Calculated properties

[MACE-MPA-0 (machine-learned potential)] hafnium titanium nitride (HfTiN2) (P4/nmm, #129), superlattice, 2/2 stacking: heat of formation = -1.79 eV atom⁻¹
[GGA-PBEsol] magnesium zinc oxide (Mg3ZnO4) (Pm-3m, #221): heat of formation = -2.47 eV atom⁻¹
[GGA-PBE] CuPt-ordered InGaP2: heat of formation = -0.30 eV atom⁻¹
[GGA-PBEsol] lanthanum cadmium germanide (LaCdGe) (P63mc, #186): heat of formation = -0.58 eV atom⁻¹
[LDA] NiIn2 intermetallic (I4/mcm, #140): heat of formation = -0.18 eV atom⁻¹
[LDA] hafnium zirconium carbide (HfZrC2) (I41/amd, #141): heat of formation = -0.99 eV atom⁻¹
[PET-MAD-S 1.6 (machine-learned potential)] CaGaSiH (P3m1, #156): heat of formation = -0.46 eV atom⁻¹
[r²SCAN] Ti2CGe MAX phase (P63/mmc, #194): heat of formation = -0.93 eV atom⁻¹
[GGA-PBEsol] Al2PN (R3m, #160): heat of formation = -0.70 eV atom⁻¹
[r²SCAN] In2PAs (R-3m): heat of formation = -0.13 eV atom⁻¹
[MACE-MPA-0 (machine-learned potential)] ruthenium molybdenum nitride (RuMo3N4) (P-6m2, #187): heat of formation = -0.15 eV atom⁻¹
[r²SCAN] MoCo2Al (P4/mmm): heat of formation = -0.19 eV atom⁻¹
[GGA-PBE] potassium lithium bromide (KLi3Br4) (Pm-3m, #221): heat of formation = -1.55 eV atom⁻¹
[LDA] hafnium nickel silicide (HfNi2Si2) (I4/mmm, #139): heat of formation = -0.84 eV atom⁻¹
[PBEsol+SOC] lanthanum ruthenium silicide (LaRuSi3) (I4mm, #107) (remark: doubtful: it includes the strain energy of another functional's geometry): heat of formation = -0.76 eV atom⁻¹
[GGA-PBEsol] Hf2CO (R3m, #160): heat of formation = -1.38 eV atom⁻¹
[LDA] PbGeSeTe (R3m): heat of formation = -0.28 eV atom⁻¹
[SevenNet-l3i5 (machine-learned potential)] 3R-copper aluminum oxide: heat of formation = -2.08 eV atom⁻¹
[PET-MAD-S 1.6 (machine-learned potential)] Nb2AsP (P-6m2, #187): heat of formation = -0.96 eV atom⁻¹
[LAK] beryllium mercury sulfide (BeHgS2) (R3m, #160): heat of formation = -0.47 eV atom⁻¹
[GGA-PBEsol] chromium carbide (CrC2) (P6222, #180): heat of formation = 1.08 eV atom⁻¹
[LDA] In2SeS (R3m, #160): heat of formation = -0.56 eV atom⁻¹
[LDA] RuRhAgTi (F-43m): heat of formation = -0.08 eV atom⁻¹
[LDA] TiHfCO (P4/mmm): heat of formation = -1.92 eV atom⁻¹
[r²SCAN] HfZr2N3 (I4/mmm): heat of formation = -1.93 eV atom⁻¹
[GGA-PBEsol] Y3Cu2Au intermetallic (P-3m1, #164): heat of formation = -0.44 eV atom⁻¹
[GGA-PBE] ZrWAlC (P63mc): heat of formation = -0.41 eV atom⁻¹
[WC] potassium indium sulfide (KInS2) (R-3m, #166) (remark: doubtful: it includes the strain energy of another functional's geometry): heat of formation = -0.95 eV atom⁻¹
[GGA-PBEsol] MgGeSe3 (R-3, #148): heat of formation = -0.52 eV atom⁻¹
[GGA-PBEsol] potassium calcium magnesium fluoride (K2CaMgF6) (Fm-3m, #225): heat of formation = -3.39 eV atom⁻¹
[PET-MAD-S 1.6 (machine-learned potential)] gallium indium phosphide (Ga2InP3) (P3m1, #156): heat of formation = -0.44 eV atom⁻¹
[GGA-PBE] Ga3Ni2 intermetallic (P-3m1, #164): heat of formation = -0.40 eV atom⁻¹